DFT results

Nb4Cr2FeBe6 (space group R-3m, rhombohedral) by r2SCAN meta-GGA => largest atomic moment 2.07 μB, magnetisation 0.00 T, size of the spin polarisation at Fermi level 0.00 %, lead of parallel spins over the best other order -53 meV per magnetic atom
Hf3SbAs2(20-21) (space group P63/mmc, hexagonal) by r2SCAN meta-GGA => surface energy 1.11 J/m2
Au2Ir2Te5 (space group Pm, monoclinic) by r²SCAN+rVV10 => density 10.97 g/cm³, energy above competing phases 27 meV/atom, cohesive energy 4.15 eV/atom, states at Fermi level 0.22 per eV per atom
ScAl2Mo3O9 (space group P-3) by r²SCAN+U => density 5.46 g/cm³, energy above competing phases 46 meV/atom